crystal & space group & system & functional & surface energy [J/m2] \\
\hline
Ra2P2S6 & P21/c & (10-1) slab & r²SCAN & 0.2 \\
cesium rubidium palladium germanide CsRbPdGe2 & P-1 & (011) slab & r2SCAN+rVV10 & 0.3 \\